* beta-quartz silicon dioxide: MACE-MPA-0 (machine-learned potential) (remark: doubtful: the cell is unstable against strain in DFT) modulus of rigidity (Hill average) 35.84 GPa, isotropic Young's modulus in the Voigt–Reuss–Hill (VRH) scheme 99.04 GPa [measured: shear modulus 41.5 GPa (high quartz, high-temperature phase), Young's modulus 99.1 GPa (beta quartz)]
* HfWO5 [Pmn21], -1% uniaxial strain along [001]: PET-OMAD-S (machine-learned potential) E(ε) − E(0) 0.888 meV/atom, stress along the uniaxial loading direction (positive for tension) -1.970 GPa
* monoclinic Ta₂Nb₄Se₁₅ [Cm]: SevenNet-l3i5 (machine-learned potential) bulk modulus B 39 GPa
* ScB4N5 [R3m]: MACE-MPA-0 (machine-learned potential) (remark: without LO-TO splitting) top zone-centre optical mode 1150 1/cm
* tetragonal Sr₂ScNbO₆ [I4/m], +1.5% [100] uniaxial strain: LAK volume 13.5 Å³ per atom
* orthorhombic Al₃GaN₂As₂ [Fmm2]: DFT-PBE (remark: without LO-TO splitting) top zone-centre optical mode 538 1/cm
* tetragonal BaAl₂HfO₆ [P4/mmm]: HSE06@PBE calculated minimum vertical band gap 4.381 eV
* hexagonal chromium disilicide: DFT-PBEsol lowest optical phonon frequency at Γ (imaginary shown as negative) 205.3 1/cm
* monoclinic SiGe₅N₈ [Pm]: DFT (r2SCAN) calculated energy band gap 3.10 eV
* rhombohedral GaAlSb₂ [R3m]: DFT (LDA) calculated energy band gap 0.17 eV
* PbAl2TiO6 [P-3m1], on the lattice of PbAl2SiO6: MS2 (remark: doubtful) D(E) averaged from about 0.2 eV below to about 0.2 eV above EF 0.189 states/eV per atom
* Sn3GeS8 [P2/m]: rev-vdW-DF2 (remark: doubtful) electron effective mass m* 0.56 m₀
* AlBP2 [P3m1]: DFT-PBE volume 16.3 Å³ per atom
* Mg4Zn3O7 [Cm]: rigid-ion Morse (force field) volume 9.3 Å³ per atom
* hexagonal MgMn₆Sn₆ [P6/mmm], FM: DFT-PBE net magnetic moment μ 1.02 μ_B/atom
* tetragonal Ba₂ZrPbO₆ [P4/mmm]: DFT-PBEsol ΔEf -2.55 eV atom⁻¹